Computed values

Task: estimate the PET-OMat-S (machine-learned potential) result for TiTaCSi (space group R3m).
Answer: formation energy -0.59 eV/atom

Q: What does r2SCAN+rVV10 give for Be$_2$RuPt (space group P4/mmm) (at 6 GPa)?
A: The lowest optical phonon at the zone centre (negative if imaginary) is 120.9 cm⁻¹.

Task: estimate the DFT (PBE) result for Pt2Ni2GeSi3 (space group Pm).
Answer: volume 14.2 Å³/atom

Q: What does DFT (PBEsol) give for cubic Si$_3$N$_4$ (remark: doubtful)?
A: The hole mass (harmonic mean over directions) is 0.762 m_e.

Q: What does DFT-LDA give for GaAl$_2$P$_3$ (space group P3m1)?
A: The calculated band gap is 1.38 eV.

Q: What does DFT-LDA give for ordered Ga$_{0.5}$Al$_{0.5}$Sb (space group P-4m2) (-3% biaxial strain in the (001) plane, other dimensions held)?
A: The calculated smallest direct gap is 0.468 eV.

Task: estimate the DFT (PBEsol) result for In$_4$PAs$_2$Sb (space group Pmm2).
Answer: volume 29.0 Å³/atom

Q: What does DFT (PBE) give for YAg (space group Cmcm)?
A: The calculated band gap is 0.00 eV.
In the lab, YAg (B2 (CsCl type), Pm-3m) shows a band gap of 0 eV (a metal, no gap).

Q: What does rVV10 give for GeBi2Te4 (space group R-3m) (at 8 GPa)?
A: The lowest optical phonon at the zone centre (negative if imaginary) is 42.49 cm⁻¹.

Task: estimate the DFT (r2SCAN) result for ScHg2SbO6 (space group Fm-3m) (remark: doubtful).
Answer: density of states within about 0.2 eV of the Fermi level 0.150 states/eV per atom

Task: estimate the DFT (PBE) result for Zr6Fe7Al16 (space group Fm-3m).
Answer: formation energy -0.45 eV/atom

Task: estimate the DFT (PBEsol) result for WS (space group P-6m2).
Answer: formation energy -0.01 eV/atom

Task: estimate the DFT (PBEsol) result for MgGeNP (space group P3m1) (+1% uniaxial strain along [11-20]).
Answer: static dielectric constant 11.3

Q: What does DFT (PBEsol) give for CoIr (space group R-3m) (on the lattice of CoFe)?
A: The Drude plasma energy (along c) is 8.324 eV, the resistivity times mean free path, ρλ (mean over directions) is 3.838 10⁻¹⁶ Ω m², the resistivity times mean free path, ρλ (in the basal plane) is 3.749 10⁻¹⁶ Ω m² and the resistivity times mean free path, ρλ (along c) is 4.031 10⁻¹⁶ Ω m².

Task: estimate the DFT (PBEsol) result for epsilon-Lu$_2$S$_3$ (+1% uniaxial strain along [11-20]).
Answer: calculated smallest direct gap 2.592 eV

Task: estimate the DFT (PBEsol) result for GaAl$_2$PAs$_2$ (space group Cm) (-1.5% biaxial strain in the (001) plane).
Answer: calculated smallest direct gap 1.444 eV